HISS run on Sc₄SiPS₂(100) surface (space group I4̄m2), 7.9 Å film (remark: doubtful: it includes the strain energy of another functional's geometry) finished: surface energy γ = 0.80 J/m²
PBEsol run on V4W5 (space group C2/m), (001) surface, 13.0 Å film finished: surface energy γ = 3.92 J/m²
LAK run on Pb₇S₅Se₂(110) surface (space group P1̄), 8.2 Å film (remark: doubtful: it includes the strain energy of another functional's geometry) finished: surface energy γ = 0.35 J/m²
optB88-vdW run on MoNb₂Ti(110) surface (space group Fm3̄m), 9.1 Å film (remark: doubtful: it includes the strain energy of another functional's geometry) finished: surface energy γ = 2.25 J/m²
HSE06 run on BiAgSrSe₃(010) surface (space group P2₁/m), 6.3 Å film finished: surface energy γ = 0.55 J/m²
PET-OMat-S (machine-learned potential) run on BiZnSrSb(100) surface (space group I4/mmm), 6.7 Å film (remark: doubtful: the cell's symmetry or starting geometry may have kept it from a lower structure) finished: surface energy γ = 0.49 J/m²
N12 run on NiZr₂P₂(112̄0) surface (space group P6₃/mmc), 3.7 Å film (remark: doubtful: it includes the strain energy of another functional's geometry) finished: surface energy γ = 1.96 J/m²
PET-OMat-S (machine-learned potential) run on HfMnSb₂(101̄0) surface (space group P3̄m1), 3.4 Å film finished: surface energy γ = 0.93 J/m²
optPBE-vdW run on V₅Sb₄(110) surface (space group I4/m), 20.7 Å film (remark: doubtful: it includes the strain energy of another functional's geometry) finished: surface energy γ = 0.63 J/m²
Stillinger-Weber (force field) run on Hg₂CdSe₃(010) surface (space group Cc), 19.5 Å film finished: surface energy γ = 0.65 J/m²
LDA run on GaAuSe₂(010) surface (space group Pna2₁), 8.5 Å film (remark: doubtful: it includes the strain energy of another functional's geometry) finished: surface energy γ = 0.26 J/m²
PBEsol run on AlGa₂Ni₃(110) surface (space group P4/mmm), 4.0 Å film finished: surface energy γ = 1.52 J/m²
vdW-DF-cx run on RhNbO4 (space group P2/c), (001) surface, 12.8 Å film (remark: doubtful: it includes the strain energy of another functional's geometry) finished: surface energy γ = 1.81 J/m²
HSE06 run on ThLa₂CaN₄(100) surface (space group I4/mmm), 7.7 Å film finished: surface energy γ = 0.74 J/m²
PET-OMat-S (machine-learned potential) run on LaK₃Br₆(112̄0) surface (space group R3̄), 4.1 Å film finished: surface energy γ = 0.21 J/m²
HSE06 run on Mo₇V₅(100) surface (space group C2/m), 19.4 Å film (remark: doubtful: it includes the strain energy of another functional's geometry) finished: surface energy γ = 3.16 J/m²